DFT results

When the InN (10-10) surface (12.2 Å thick) is calculated with r2SCAN meta-GGA (remark: doubtful: it includes the strain energy of another functional's geometry), the surface formation energy is 1.51 J/m².